When Fm-3m potassium fluoride (100) covered by Pm-3m ScPt3 (100) is calculated with r2SCAN+rVV10 (remark: this method failed a lab check: work of separation), the work of separation is 0.528 J m⁻².